When the yttrium-lanthanum pair (Y_Al–La_Al) in α-alumina (space group R-3c, rhombohedral) (charge -1, spin 1/2, about C1 symmetry, nucleus: Al with 6 O at 1.78 to 2.06 Å, 4.89 Å from the atom with the most spin) is calculated with DD-PBE0 on HSE06 geometries, the ²⁷Al quadrupolar coupling constant is -13.9 MHz and the Voronoi atomic spin population ρ is 0.008 electrons.